DFT results

crystal, symmetry, system, method, remark, result
a-InGaZnO4 cooled at a rate of 3 × 10¹² K/s, -, "O atom (neighbours Ga at 1.79 Å (which has 3 O), In at 2.14 Å (5 O), In at 2.25 Å (6 O); 1.99 Å from the defect) at an O vacancy (charge +2; the missing O was bonded to 1 In and 2 Ga; nearest metals Ga at 2.2 Å, In at 2.5 Å, Ga at 2.7 Å, Ga at 3.2 Å and In at 3.7 Å), spectrum broadened by 1 eV, photon energies calibrated using the experimental ZnO peak", r²SCAN with half a core hole, such values missed their lab check; a learned potential made the glass; includes a lasting rearrangement of the glass, photon energy at which the O K-edge absorption cross section first reaches 0.25 Mb 531.58 eV; O K-edge absorption centroid position in the 528–548 eV window 538.38 eV; energy position of peak 1 of 3 in the O K-edge X-ray absorption near-edge structure 533.3 eV; energy of the 2nd of 3 peaks in the O K-edge XANES 538.0 eV; O K-edge photoabsorption peak location (no. 3 of 3) 544.5 eV
reaction IrOBr4(g) + e⁻ → IrOBr3(g) + Br⁻(g), -, -, ωB97M-V//ωB97X-D3(BJ), not checked against measurements, thermochemical threshold Eth(0 K) -2.48 eV
amorphous indium-zinc oxide (1:5 In:Zn), -, "O atom (bonded to 4 Zn at 1.95 to 2.03 Å), pristine structure from quench run 1", HSE06 on r²SCAN geometries, such values missed their lab check; a learned potential made the glass, NQCC C_Q for ¹⁷O -2.20 MHz
one Zn atom on free-standing graphene with a divacancy whose 4 rim atoms are replaced by N and O in turn, -, at the transition state for passing through, r²SCAN+rVV10, -, out-of-plane distance from the centre plane of the sheet 0.97 angstrom; QB(Zn) 0.81 e; shortest zinc–nitrogen distance 2.06 angstrom; shortest zinc–oxygen distance 2.19 angstrom; energy cost of deforming the sheet 0.28 eV
gaseous IrF6⁺, -, "triplet, cation of: iridium hexafluoride", ωB97X-D3(BJ), -, length of the shortest bond between central Ir and ligand F 1.788 angstrom; longest Ir(center)–F(ligand) distance 1.813 angstrom; smallest fluorine–iridium–fluorine angle 90 deg; widest angle at iridium between two Ir–F bonds 180 deg
zinc-blende carborundum, -, "Cd substituting for C, charge state +4, free-carrier scattering neglected, defect concentration 1 × 10²⁰ cm⁻³", PBEsol (partly with r²SCAN force constants) + T-matrix and Boltzmann transport, "the same calculation in r2SCAN missed its lab check on dopants that give free carriers; from a small supercell, whose images affect the defect strongly", lattice thermal conductivity at 300 K with defect scattering from the mass difference only 183 W/m·K
P21/c monoclinic phase of ZrO2 with Si dopants occupying 6.25% of cation sites, -, "0% biaxial strain relative to the polar phase's (001) plane, lowest-energy orientation for this phase, one Zr30Si2O64 SQS cell", HSE06 on r²SCAN+rVV10 geometries, not checked against measurements, calculated bandgap (counting any defect levels) 5.41 eV
clean Ru(0001) surface, -, "bis(cyclopentadienyl)ruthenium adsorbed on a full inhibitor layer of aniline (bound by aniline → C6H6N* + ½ H2; 1.9 per nm²), 1.57 nm² supercell", transition-state theory on optB88-vdW//r²SCAN+rVV10, not checked against measurements; with estimated vibrations, Arrhenius Ea for molecular desorption at 250 °C 0.86 eV; log10(k_des/s⁻¹) for molecular desorption at 150 °C 6.1; log10(k_des/s⁻¹) for molecular desorption at 250 °C 8.1; log10(k_des/s⁻¹) for molecular desorption at 350 °C 9.4
a-HfO2 (6.7 OH/nm²), -, "reaction [C4H9S]* + MoCl5 → Cl* + [C4H9S]MoCl4 at a full inhibitor layer of butanethiol (bound by BuSH + OH* → C4H9S* + H2O; 3.3 per nm²), 1.19 nm² supercell", optB88-vdW//r²SCAN+rVV10, not checked against measurements; one patch of a glass that a learned potential made; the separated products may be too high, reaction energy from the separated reactants to the separated products -0.60 eV
gas-phase dissociative ionization e⁻ + CH2NHMe → CH3NHCH + H⁺ + 2 e⁻, -, parent molecule: methylaminomethyl radical, r²SCAN-D4//ωB97X-D3(BJ), not checked against measurements, thermochemical threshold Eth(0 K) 16.81 eV
TiN(001)/m-HfO2(010)/TiN(001) (+3.7 O/nm²), -, model's 14 Hf atoms bonded to six O in the monoclinic HfO2(010) in a stack, PBEsol on r²SCAN geometries, atoms' shifts narrowly missed their lab check; one small model of the interface; the shift's zero is unsure by a few tenths of an eV; the frozen core made Hf's shifts 21% too large in test molecules, "average initial-state Hf 4f core-level shift relative to the mean binding energy 3–5.5 Å from the metal in monoclinic HfO2(010) 0.02 eV; lowest hafnium 4f binding-energy shift excluding final-state screening, referred to the average photoemission line in monoclinic-phase HfO2(010) between 3 and 5.5 Å from the metal -0.31 eV; max. initial-state Hf 4f BE shift vs. the mean line in m-HfO2(010) 3–5.5 Å from the metal 0.34 eV"
AlN(0001) with three NH2 and one NH3 per four surface Al atoms, -, "reaction N-H* + MoO2Br2 → N-MoO2Br* + HBr, supercell area 1.00 nm², p_gas = 10 Pa", transition-state theory on ωB97M-V//r²SCAN+rVV10, not checked against measurements; the adsorbed by-product has given its proton to another atom; the polar slab has an unscreened field, kB T² d ln k_des/dT for the gaseous product at 250 °C 0.42 eV; log10 of the rate coefficient for desorption of the gaseous product in s⁻¹ at 250 °C 11.8
amorphous gallium-zinc oxide (1:5 Ga:Zn), -, "O atom (bonded to 4 Zn; 3.99 Å from the defect) at interstitial H (charge -1; as a hydroxyl; nearest metals Zn at 2.4 Å, Zn at 2.4 Å, Zn at 2.6 Å, Zn at 2.6 Å and Zn at 3.3 Å)", DFT (r2SCAN), "such values missed their lab check; a learned potential made the glass; it may ionize in a larger cell; metals trap two of the electrons, and in HSE06 such forms are almost never as stable as charge +1; includes a lasting rearrangement of the glass", NQCC C_Q for ¹⁷O 2.87 MHz; asymmetry parameter η of the electric field gradient tensor 0.49
isolated neutral Mg–Rh diatomic system, -, "lowest electronic state found, relative to the separated-atom limit", scalar-relativistic PBE0, not checked against measurements, pair potential V(r) at r = 1.8 Å 1.241 eV; pair potential V(r) at r = 2 Å -0.521 eV; pair potential V(r) at r = 2.2 Å -1.141 eV
"P42/nmc tetragonal Hf0.5Zr0.5O2, La on 6.25% of cation sites, compensating O vacancies on 1.56% of O sites", -, "-2% biaxial strain relative to the polar phase's (001) plane, lowest-energy orientation for this phase, one Hf15Zr15La2O63 SQS cell", r²SCAN+rVV10, -, Bader charge of La (average) 2.14 e; Bader charge of Hf (average) 2.73 e; Bader charge of Zr (average) 2.69 e; Bader charge of O (average) -1.36 e
Al at the Σ9 (221)[1-10] symmetric tilt boundary in face-centred cubic Ir, -, "substitutional at Ir site, 1.13 solute atoms/nm²", r²SCAN + Landauer transport, this method missed its lab check on pure metals' clean boundaries; may not be converged, "ΔRA relative to the clean boundary 0.082 fΩ m²; AR 0.716 fΩ m²; ⟨R⟩, average electron reflection probability 58.4 %; area-normalized Landauer conductance 0.8148 ×10¹⁵ S/m²"
α-quartz silicon dioxide, -, "Fe at an interstitial site, charge +2, spin 2, about C1 symmetry, nucleus: O with 2 Si at 1.67 Å and 1 Fe at 2.01 Å, 2.01 Å from the atom with the most spin, mean of 2 alike", DD-PBE0 on HSE06 geometries, -, ¹⁷O hyperfine coupling (Axx + Ayy + Azz)/3 -6.68 MHz; ¹⁷O anisotropic hfi parameter (A∥ − a)/2 -1.49 MHz; ¹⁷O NQCC -4.77 MHz; N↑ − N↓ in the atom's Voronoi cell 0.047 electrons
a C dangling bond (backed by three Si) with N in place of the C near the interface of SiO2 on the polar faces of 4H-SiC, -, "1.0 Å into the 4H-SiC from interface 2, the C face, (000-1), of 4H-SiC against SiO2", hybrid DFT (HSE06), one site in one model, "net spin moment of the cell at charge 0 0.00 Bohr magnetons; distance from the N atom to its nearest bonded neighbor, Si, in the 0 charge state 1.77 angstrom; IAO partial charge on N (charge state 0) -1.04 e"
β-Si3N4(0001) surface terminated with 6.0 OH nm⁻² and 6.0 NH nm⁻², -, "butanethiol adsorbed, 1.50 nm² supercell", transition-state theory on rev-vdW-DF2//r²SCAN+rVV10, not checked against measurements; the slab has a lower form, Arrhenius Ea for molecular desorption at 250 °C 0.43 eV; log10(k_des/s⁻¹) for molecular desorption at 150 °C 11.9; log10(k_des/s⁻¹) for molecular desorption at 250 °C 12.9
"hexagonal MoSe2 (2H, P63/mmc) with 12.5% Nb occupancy of the Mo site (2.0×10²¹ Nb atoms/cm³)", -, "layered bulk, neutral dopants in a periodic supercell, undoped r2SCAN+rVV10 lattice parameters, without SOC", LAK on r²SCAN+rVV10 geometries, not checked against measurements, energy of the conduction valley at 0.25 of the way from K to H relative to the band edge (undoped host) 0.172 eV; change on doping in the energy of the conduction valley at 0.25 of the way from K to H relative to the band edge 0.034 eV; depth of the valence valley at K below the valence band edge (undoped host) 0.315 eV; change on doping in the depth of the valence valley at K below the valence band edge 0.056 eV
the gas-phase dissociative ionization e⁻ + SnH(CF3) → SnH + CF3⁺ + 2 e⁻, -, -, r²SCAN-D4//ωB97X-D3(BJ), not checked against measurements, thermochemical threshold Eth(0 K) 11.28 eV
free-standing (110) slab of polar orthorhombic (Pca21) Hf0.5Zr0.5O2 with 8 cation layers, -, "P along c, Hf and Zr ordered on alternate planes, F substituted for 1 O per 37 Å² on each face, 2 F per O removed", one-shot HSE06 on r²SCAN+rVV10 orbitals and geometries, not checked against measurements, "surface formation energy (mean of both faces, relative to the crystal and free HF and H2O at 0 K) 0.26 J/m^2; total energy referenced to the monoclinic (P21/c) bulk crystal and isolated HF and H2O at T = 0 K 140.9 meV per cation; E_rel of the parent crystal (reference: bulk monoclinic P21/c) 66.7 meV per cation; E(products) − E(reactants) per O replaced by 2 F when the clean slab reacts with HF and liberates H2O -3.065 eV; IE shift vs. bare film (from bulk Ev, avg. of both faces) 2.16 eV"
electron-impact ion-pair formation from gas-phase RuF(CO)4 producing RuF(CO)3⁻ and CO⁺, -, -, PBE0-D3(BJ)//ωB97X-D3(BJ), not checked against measurements, thermochemical threshold Eth(0 K) 12.39 eV
β-gallia, "C2/m, monoclinic", "vacancy–F complex (Va_Ga–F_O), charge -1, spin 1/2, on the Ga site with 4 O at a mean 1.84 Å and the O site with 3 Ga at a mean 1.91 Å, about Cs symmetry, nucleus: O with 4 Ga at 1.88 to 2.10 Å, 2.73 Å from the atom with the most spin, mean of 2 alike", r²SCAN on HSE06 geometries, in a test radical the isotropic part was over 25% off the all-electron value, ¹⁷O hyperfine coupling (Axx + Ayy + Azz)/3 -5.51 MHz; ¹⁷O anisotropic hfi parameter (A∥ − a)/2 -5.80 MHz
tetragonal CuAl2 (copper dialuminide), "I4/mcm, tetragonal", "freestanding 0.37 nm (101) film, 6 atomic layers thick, Al surface and Cu subsurface layers on each side, 0.34 Å apart before relaxation", DFT (r2SCAN), not checked against measurements, excess energy with respect to bulk at 0 K 0.601 eV per atom; excess energy per unit nominal surface area at 0 K 1.26 J/m^2
elementary step CH3OH* → CH3* + OH* on Si-terminated IrSi(011) (b < a < c setting), -, -, RPBE//rev-vdW-DF2, not checked against measurements, ΔE of reaction with adsorbates at infinite separation -1.80 eV
H-covered Si(001)-2×1, -, "reaction AsH3(g) + H* → AsH2* + H2(g) (exchange with a surface group; the two bonds swap partners) at a surface Ge atom next to Si, 2.36 nm² cell", r²SCAN+rVV10, -, TS distance between the As and Ge atoms that become bonded 3.05 angstrom; d(H–H) at the TS (bond formed) 0.89 angstrom; TS bond length of the As–H bond that is cleaved 1.90 angstrom; TS bond length of the Ge–H bond that is cleaved 1.94 angstrom; lower bound on the TS imaginary frequency 698 1/cm
hydrogenated amorphous silicon nitride (SiN:H) with 20% H (modelled as Si44N62H26), -, "one Ar atom, at one cell's lowest site, centred 2.05 Å from the nearest atom of the undisturbed glass, closest contact Ar to H 2.28 Å", rev-vdW-DF2 on r²SCAN+rVV10 geometries, not checked against measurements; the glass is a bond-switching model, "E_sol (vs. free gas, < 0 if bound) 0.55 eV"
single Bi atom on free-standing monolayer 1H-WSe2 with one Se of the top layer substituted by O, -, "adsorption geometry, approach from the underside", r²SCAN+rVV10, -, QB(Bi) 0.07 e; Hirshfeld moment on Bi 2.68 Bohr magnetons; total magnetic moment 3 Bohr magnetons; shortest bismuth–selenium distance 3.68 angstrom
"a free-standing (0001) film of 8 cation layers cut from α (corundum, R-3c) Al2O3", -, "indexed on a 4.8 × 4.8 × 13.0 Å cell, with 2 HF taken up on each face per 20 Å² cell", r²SCAN+rVV10, not checked against measurements; sensitive to the arrangement of H, "relaxation of the metal-layer spacing d_1,2 compared with the bulk crystal (first layer on the side with the higher vacuum energy level) -4.6 %; relaxation of the metal-layer spacing d_2,3 compared with the bulk crystal (first layer on the side with the higher vacuum energy level) 3.1 %; relaxation of the metal-layer spacing d_3,4 compared with the bulk crystal (first layer on the side with the higher vacuum energy level) -0.3 %; relaxation of the metal-layer spacing d_4,5 compared with the bulk crystal (first layer on the side with the higher vacuum energy level) -0.1 %; relaxation of the metal-layer spacing d_5,6 compared with the bulk crystal (first layer on the side with the higher vacuum energy level) -0.3 %; relaxation of the metal-layer spacing d_6,7 compared with the bulk crystal (first layer on the side with the higher vacuum energy level) 3.1 %"
reaction Ni(EtCp)2* → Ni(EtCp)* + (EtCp)* on Al/Ni-terminated NiAl(110), -, -, harmonic transition-state theory on RPBE//rev-vdW-DF2, "the saddle is mainly another motion than the bond's breaking; the reactant is unbound in this method, so this means little", log10 k_fwd (s⁻¹) at 200 °C 1.4; log10 k_fwd (s⁻¹) at 300 °C 3.3; log10 k_fwd (s⁻¹) at 400 °C 4.7
elementary step CH2CHCH* + * → CHCHCH* + H* on Cu(111), -, -, optB88-vdW//rev-vdW-DF2, the same calculation in rev-vdW-DF2 missed its lab check, barrier height from the adsorbed reactant to the transition state 1.10 eV